First-principles data

TaAlCl8 (space group C2/m, #12) by r2SCAN+rVV10 → density 3.06 g cm⁻³, formation energy with respect to competing phases 23 meV/atom, cohesive energy per atom 3.97 eV per atom
Ni2TiAl (space group Fm-3m) by r²SCAN → density 6.39 g cm⁻³, formation energy with respect to competing phases -53 meV/atom, cohesive energy per atom 5.03 eV per atom, total DOS at the Fermi energy 0.83 per eV per atom; vs measured: density 6.38 g/cm³ (DO3)
MgGa2Se4 (magnesium gallium selenide) (space group P2/m, #10) by r2SCAN+rVV10 → density 4.65 g cm⁻³, formation energy with respect to competing phases 53 meV/atom, cohesive energy per atom 3.53 eV per atom
Ni6GaGe (space group Fm-3m) by r²SCAN → density 9.29 g cm⁻³, formation energy with respect to competing phases 1 meV/atom, cohesive energy per atom 4.59 eV per atom, total DOS at the Fermi energy 0.63 per eV per atom
Ti4Ga2N3 (space group R-3m, #166) by r²SCAN → density 5.72 g cm⁻³, formation energy with respect to competing phases 18 meV/atom, cohesive energy per atom 5.76 eV per atom, total DOS at the Fermi energy 0.33 per eV per atom
Pt3NiW2 (space group Pm, #6) by r²SCAN → density 19.28 g cm⁻³, formation energy with respect to competing phases 12 meV/atom, cohesive energy per atom 6.54 eV per atom, total DOS at the Fermi energy 0.43 per eV per atom
Zn4Cu4Ni (space group I4/mmm, #139) by r²SCAN → density 8.72 g cm⁻³, formation energy with respect to competing phases 30 meV/atom, cohesive energy per atom 3.01 eV per atom, total DOS at the Fermi energy 0.34 per eV per atom
Ta2HfGe (space group P4_2/n, #86) by r2SCAN+rVV10 → density 14.17 g cm⁻³, formation energy with respect to competing phases 81 meV/atom, cohesive energy per atom 7.27 eV per atom, total DOS at the Fermi energy 0.60 per eV per atom
Fe3MnSi2 (space group P-3m1, #164) by r²SCAN → density 7.27 g cm⁻³, cohesive energy per atom 4.65 eV per atom, total DOS at the Fermi energy 0.425 per eV per atom
Sr5MgP2F (space group I4/mcm) by r²SCAN → density 3.28 g cm⁻³, cohesive energy per atom 3.43 eV per atom
CuScSb (space group P-6m2, #187) by r²SCAN → density 6.35 g cm⁻³, cohesive energy per atom 4.11 eV per atom, total DOS at the Fermi energy 0.396 per eV per atom
TaIn2La3Sr2O12 (space group P-1, #2) by r²SCAN → density 6.77 g cm⁻³, formation energy with respect to competing phases 48 meV/atom, cohesive energy per atom 6.16 eV per atom
Cu49Ni2Ge6 (space group Cm, #8) by r²SCAN → density 9.03 g cm⁻³, formation energy with respect to competing phases 38 meV/atom, cohesive energy per atom 3.90 eV per atom, total DOS at the Fermi energy 0.31 per eV per atom
PdAgTe4 (space group P-3m1, #164) by optB86b-vdW → density 7.91 g cm⁻³, formation energy with respect to competing phases 26 meV/atom, total DOS at the Fermi energy 0.68 per eV per atom
Ti4ScN4 (space group C2/m, #12) by r²SCAN → density 4.94 g cm⁻³, formation energy with respect to competing phases 24 meV/atom, cohesive energy per atom 6.49 eV per atom, total DOS at the Fermi energy 0.43 per eV per atom
Mn2Sb (space group F-43m) by r²SCAN → density 6.59 g cm⁻³, formation energy with respect to competing phases 31 meV/atom, cohesive energy per atom 3.13 eV per atom, total DOS at the Fermi energy 0.64 per eV per atom; vs measured: Mn2Sb (P4/nmm): density 7 g/cm³
Li2CsSb (space group P-3m1, #164) by r2SCAN+rVV10 → density 3.66 g cm⁻³, cohesive energy per atom 2.33 eV per atom
ordered SrHf0.5Ti0.5O3 (space group P2_1/c, #14) by r²SCAN → density 6.46 g cm⁻³, formation energy with respect to competing phases 12 meV/atom, cohesive energy per atom 6.71 eV per atom
Ca6NiCu5As6 (space group P-62m) by HSE → density 4.93 g cm⁻³
GeSi2 (space group Pbam, #55) by r2SCAN+rVV10 → density 3.34 g cm⁻³, formation energy with respect to competing phases 41 meV/atom, cohesive energy per atom 4.52 eV per atom
CdNH3F2 (space group R3m, #160) by r²SCAN → density 4.06 g cm⁻³, formation energy with respect to competing phases 62 meV/atom, cohesive energy per atom 3.32 eV per atom
ZrYGe2 (space group P2_1/m, #11) by r²SCAN → density 6.54 g cm⁻³, formation energy with respect to competing phases 18 meV/atom, cohesive energy per atom 5.30 eV per atom, total DOS at the Fermi energy 0.35 per eV per atom
InTh2Sb (space group Fm-3m, #225) by r2SCAN+rVV10 → density 10.15 g cm⁻³, formation energy with respect to competing phases 268 meV/atom, cohesive energy per atom 5.02 eV per atom, total DOS at the Fermi energy 1.29 per eV per atom
Be3N2 (beryllium nitride) (space group Pn-3m, #224) by r²SCAN → density 2.75 g cm⁻³, cohesive energy per atom 5.11 eV per atom; vs measured: Be3N2 (cubic, Ia-3): density 2.71 g/cm³
V4MgCa2Si8O22F2 (space group C2/m, #12) by r2SCAN+U → density 3.30 g cm⁻³, formation energy with respect to competing phases 6 meV/atom
Y2LaB6 (space group R-3m, #166) by r²SCAN → density 5.45 g cm⁻³, cohesive energy per atom 5.93 eV per atom, total DOS at the Fermi energy 0.395 per eV per atom
GaSc2As (space group Cmcm, #63) by r²SCAN → density 4.78 g cm⁻³, formation energy with respect to competing phases 8 meV/atom, cohesive energy per atom 4.57 eV per atom, total DOS at the Fermi energy 0.43 per eV per atom
Co4FeMn3As2 (space group I4/mmm, #139) by r²SCAN → density 7.60 g cm⁻³, formation energy with respect to competing phases 28 meV/atom, cohesive energy per atom 4.16 eV per atom, total DOS at the Fermi energy 0.35 per eV per atom
In15GdGe8Te48 (space group P1, #1) by r2SCAN+rVV10 → density 6.14 g cm⁻³, formation energy with respect to competing phases 73 meV/atom, cohesive energy per atom 2.97 eV per atom
CaI2 (calcium iodide) (space group P-3m1, #164) by r2SCAN+rVV10 → density 4.05 g cm⁻³, formation energy with respect to competing phases -704 meV/atom, cohesive energy per atom 3.56 eV per atom; vs measured: density 3956 kg/m³ (298 K), cohesive energy 224.7 kcal/mol
Sn9Cd11Li18SbHS39 (space group P1, #1) by r²SCAN → density 3.47 g cm⁻³
VTiRbS4 (space group Cm, #8) by r²SCAN → density 3.12 g cm⁻³, formation energy with respect to competing phases 17 meV/atom, cohesive energy per atom 4.59 eV per atom